Calculated properties

compound & space group & system & theory & remark & top optical phonon [cm-1] \\
\hline
Ag2Cs2Se4Ti & P4_2/mcm & at the lattice parameters of Cs2Ag2TiS4 & DFT (PBEsol) & without LO-TO splitting & 344 \\
purple plague (gold dialuminide) & - & +1.6% strain along the [001] axis, no transverse cell relaxation & DFT (PBE) & without LO-TO splitting & 246 \\
Hf2O8TiV & Cmm2 & - & MACE-MPA-0 (machine-learned potential) & without LO-TO splitting & 743 \\
LuSiGeNbO8 & I-4m2 & at 8 GPa & r2SCAN meta-GGA & without LO-TO splitting & 1086 \\